Computed values

Task: estimate the vdW-DF-cx result for F incorporated on the O sublattice (F(O)) in La₅Si₃O (space group P6₃/mcm, No. 193) (1-in-4 replacement) (remark: doubtful: it includes the strain energy of another functional's geometry).
Answer: energy of substitution 0.3 eV

Task: estimate the SevenNet-l3i5 (machine-learned potential) result for Rh incorporated on the Si sublattice (Rh(Si)) in orthorhombic beryllium silicon nitride (space group Pna2₁, No. 33) (1-in-8 replacement).
Answer: energy of substitution 6.2 eV

Task: estimate the HSE result for Ni incorporated on the Pd sublattice (Ni(Pd)) in PdRhY₂ (space group P4/mmm, No. 123) (1-in-8 replacement).
Answer: energy of substitution 1.4 eV

Task: estimate the DFT-LDA result for Fe substituting for Ti in 1T-TiSe2 (space group P-3m1) (1 in 9) (remark: doubtful: it includes the strain energy of another functional's geometry).
Answer: energy of substitution 2.9 eV